GeIrF6 (R-3) / GGA-PBEsol (remark: doubtful) / lattice constant a 5.168 Å / mean distance from the Ge site to its 6 nearest neighbours 2.147 Å
Hf3TiCN3 (No. 221) / SevenNet-l3i5 (machine-learned potential) (remark: without LO-TO splitting) / top optical phonon 557 cm-1
Nb2Re3 (No. 12) / GGA-PBEsol / bulk modulus 300 GPa
Al3CuNi2 (Imma) / GGA-PBEsol / longitudinal speed of sound in a polycrystal 6.704 km/s / transverse speed of sound in a polycrystal 3.755 km/s / elastic Debye temperature 515.9 K
Sr3ZnO4 (No. 121) / GGA-PBEsol / energy of formation -2.3 eV/atom
YNiO3 (No. 167), lattice parameters set to LaNiO3 values / PBEsol+DMFT / largest lasting moment of a d shell in the paramagnet 0.651 μB / largest instantaneous moment of a d shell 1.382 μB / mass enhancement of the quasiparticles 2.860
Cd4S3Se (No. 25) / r²SCAN (remark: without LO-TO splitting) / top optical phonon 288 cm-1
Ga7As4Sb3 (No. 160) / r2SCAN+SOC / calculated band gap 0.0 eV